[DSH] Ba2ZnH6 (P-3m1), +1.2% biaxial strain in the (0001) plane: calculated band gap = 3.20 eV